r2SCAN gives hexagonal BCaRh$_4$ (P6/mmm) a mean Bader charge (Ca) of 1.42 e, a mean Bader charge (Rh) of -0.37 e and a mean Bader charge (B) of 0.07 e. r2SCAN predicts that monoclinic Cr$_2$S$_4$Zr (C2/m) has a shear modulus of 45.4 GPa, a Young's modulus of 113 GPa, a Poisson ratio of 0.25, a density of 4.13 g/cm³, a hydrostatic bulk modulus of 74.7 GPa and a universal anisotropy index of 0.29. r2SCAN predicts that monoclinic CoGd$_2$Si$_2$ (C2/m) has a shear modulus of 60.9 GPa, a Young's modulus of 148 GPa, a Poisson ratio of 0.22, a density of 7.38 g/cm³, a hydrostatic bulk modulus of 87.1 GPa and a universal anisotropy index of 0.43. r2SCAN+rVV10 predicts that monoclinic BaGaLaSe$_4$ (P2$_1$/m) has a mean electron mass of 0.61 m_e. r2SCAN gives orthorhombic CaCu$_2$S$_2$ (Pnma) a mean electron mass of 0.35 m_e. r2SCAN+rVV10 predicts that rhombohedral RbSe$_2$Tb (R$\bar{3}$m) (remark: 4f levels left out) has a gap slope with pressure of -54.8 meV/GPa, a theoretical gap slope with log volume of 2.29 eV, a theoretical least direct gap slope with log volume of 2.29 eV and a hydrostatic bulk modulus of 41.7 GPa. r2SCAN gives 5H-AlCaSi an interband ε2 (0.5 eV) of 40, an interband ε2 (0.75 eV) of 19, an interband ε2 (1 eV) of 11, an interband ε2 (1.25 eV) of 12, an interband ε2 (1.5 eV) of 11 and an interband ε2 (2 eV) of 9.0. r2SCAN gives Zr3CoNiPtAl3 (P-6) a nearest neighbours (Ni–Al) of 2.44 Å, a nearest neighbours (Zr–Co) of 2.66 Å and a nearest neighbours (Pt–Al) of 2.70 Å. r2SCAN+rVV10 gives monoclinic Li$_2$NpRb$_2$Se$_4$ (C2/m) a volume of 27.1 Å³/atom. r2SCAN predicts that tetragonal Cd$_3$Zr$_5$ (P4/mmm) has an interband ε2 (3 eV) of 15 and an interband ε2 (5 eV) of 6.5. r2SCAN+rVV10 gives NaAg2Bi3Se6 (C2/m) a nearest neighbours (Ag–Se) of 2.85 Å, a nearest neighbours (Bi–Se) of 2.90 Å and a nearest neighbours (Na–Se) of 2.93 Å. r2SCAN gives Ti2NbMo2 (R-3m) a bulk modulus of 177 GPa. r2SCAN+rVV10 gives monoclinic AuBa$_2$NZn (P2$_1$/m) an interband ε2 (3 eV) of 10 and an interband ε2 (5 eV) of 4.7. r2SCAN predicts that hexagonal CuGaMg$_3$RhY$_3$ (P$\bar{6}$) has a field gradient Vzz (Y) of 4.07 ×10²¹ V/m², a field gradient's asymmetry (Y) of 0.20, a field gradient Vzz (Mg) of 0.13 ×10²¹ V/m², a field gradient's asymmetry (Mg) of 0.75, a quadrupole coupling size (Mg) of 0.649 MHz and a highest NQR line (Mg) of 0.179 MHz. r2SCAN predicts that tetragonal Al$_4$Au$_3$Cu$_4$ (I4/mmm) has a plasma frequency of 6.62 eV, a rms Fermi velocity of 10.5 ×10⁵ m/s, a resistivity times mean free path of 12.8 ×10⁻¹⁶ Ω m², a lowest plasma frequency of 4.25 eV, a highest plasma frequency of 7.53 eV and a resistivity times mean free path along best axis of 10.2 ×10⁻¹⁶ Ω m². r2SCAN gives Sc3NiSn2 (Pnma) a mean Bader charge (Sc) of 1.43 e, a mean Bader charge (Ni) of -1.05 e and a mean Bader charge (Sn) of -1.62 e.